First-principles data

| formula | symmetry | method | remark | ΔH_mix relative to Mg₂Mn₃O₈ (P63mc) and Co₂Mn₃O₈ (P63mc) [meV per atom] |
|---|---|---|---|---|
| MgCo₃Mn₆O₁₆ | P3m1 | PBEsol | not the ground state; doubtful | 37.12 |